Simulation summary

Formula & Symmetry & Method & Result \\
\hline
Sc6Pd2Si & #189 & DFT (r2SCAN) & states at the Fermi level per eV per atom of its element (Sc 3d) 0.54; states at the Fermi level per eV per atom of its element (Pd 4d) 0.076; states at the Fermi level per eV per atom of its element (Si 3p) 0.13 \\
Sr3Sc2ZrAs6 & #12 & r2SCAN+rVV10 & states at the Fermi level per eV per atom of its element (Sr 4d) 0.22; states at the Fermi level per eV per atom of its element (Sc 3d) 0.17; states at the Fermi level per eV per atom of its element (Zr 4d) 0.18; states at the Fermi level per eV per atom of its element (As 4s) 0.006; states at the Fermi level per eV per atom of its element (As 4p) 0.60 \\
La3Cu2Ag2 & C2/m & DFT (r2SCAN) & states at the Fermi level per eV per atom of its element (La 5d) 1.02; states at the Fermi level per eV per atom of its element (La 4f) 0.099; states at the Fermi level per eV per atom of its element (Cu 3d) 0.053; states at the Fermi level per eV per atom of its element (Ag 4d) 0.037 \\
Sc4Ru3Al & #123 & DFT (r2SCAN) & states at the Fermi level per eV per atom of its element (Sc 3d) 0.48; states at the Fermi level per eV per atom of its element (Ru 4d) 0.38; states at the Fermi level per eV per atom of its element (Al 3p) 0.53 \\
Co3Si & #194 & DFT (r2SCAN) & states at the Fermi level per eV per atom of its element (Co 3d) 0.61; states at the Fermi level per eV per atom of its element (Si 3p) 0.22 \\
Nb2NiPd & #123 & DFT (r2SCAN) & states at the Fermi level per eV per atom of its element (Nb 4d) 1.11; states at the Fermi level per eV per atom of its element (Ni 3d) 0.76; states at the Fermi level per eV per atom of its element (Pd 4d) 0.28 \\
MnRhPtGa & #119 & DFT (r2SCAN) & states at the Fermi level per eV per atom of its element (Mn 3d) 0.078; states at the Fermi level per eV per atom of its element (Rh 4d) 0.23; states at the Fermi level per eV per atom of its element (Pt 5d) 0.11; states at the Fermi level per eV per atom of its element (Ga 4s) 0.010; states at the Fermi level per eV per atom of its element (Ga 4p) 0.13 \\
Sr2Cu4Ge3Sb & #115 & DFT (r2SCAN) & states at the Fermi level per eV per atom of its element (Sr 4d) 0.35; states at the Fermi level per eV per atom of its element (Cu 3d) 0.15; states at the Fermi level per eV per atom of its element (Ge 4s) 0.042; states at the Fermi level per eV per atom of its element (Ge 4p) 0.58; states at the Fermi level per eV per atom of its element (Sb 5s) 0.060; states at the Fermi level per eV per atom of its element (Sb 5p) 0.29 \\
Mg4RhAu2 & R-3m & DFT (r2SCAN) & states at the Fermi level per eV per atom of its element (Rh 4d) 0.42; states at the Fermi level per eV per atom of its element (Au 5d) 0.036 \\
SrCa3Au4 & #123 & DFT (r2SCAN) & states at the Fermi level per eV per atom of its element (Sr 4d) 0.90; states at the Fermi level per eV per atom of its element (Ca 3d) 0.65; states at the Fermi level per eV per atom of its element (Au 5d) 0.050 \\
Y6PtSe2S3 & #12 & DFT (r2SCAN) & states at the Fermi level per eV per atom of its element (Y 4d) 0.69; states at the Fermi level per eV per atom of its element (Pt 5d) 0.13; states at the Fermi level per eV per atom of its element (Se 4p) 0.071; states at the Fermi level per eV per atom of its element (S 3p) 0.081 \\
ScCo2Ni4 & I4/mmm & DFT (r2SCAN) & states at the Fermi level per eV per atom of its element (Sc 3d) 0.51; states at the Fermi level per eV per atom of its element (Co 3d) 0.92; states at the Fermi level per eV per atom of its element (Ni 3d) 1.18 \\
TiTaSe4 & #10 & r2SCAN+rVV10 & states at the Fermi level per eV per atom of its element (Ti 3d) 0.86; states at the Fermi level per eV per atom of its element (Ta 5d) 0.82; states at the Fermi level per eV per atom of its element (Se 4p) 0.12 \\
Ca5YPt6 & #65 & DFT (r2SCAN) & states at the Fermi level per eV per atom of its element (Ca 3d) 0.12; states at the Fermi level per eV per atom of its element (Y 4d) 0.24; states at the Fermi level per eV per atom of its element (Pt 5d) 0.081 \\
CuZnAl2 & #166 & DFT (r2SCAN) & states at the Fermi level per eV per atom of its element (Cu 3d) 0.085; states at the Fermi level per eV per atom of its element (Zn 3d) 0.010; states at the Fermi level per eV per atom of its element (Al 3p) 0.21 \\
ScZrZn2 & Cmcm & DFT (r2SCAN) & states at the Fermi level per eV per atom of its element (Sc 3d) 0.97; states at the Fermi level per eV per atom of its element (Zr 4d) 1.05; states at the Fermi level per eV per atom of its element (Zn 3d) 0.015 \\